DFT results

HSE06 on r2SCAN geometries predicts that an O atom (bonded to 1 In, 1 Ga and 2 Zn at 1.92 to 2.14 Å) in low-density amorphous InGaZnO₄ (4.75 g/cm³) (melt-quench model no. 7, without defects) (remark: such values missed their lab check; a learned potential made the glass) has a quadrupole coupling C_Q of ¹⁷O of -2.26 MHz.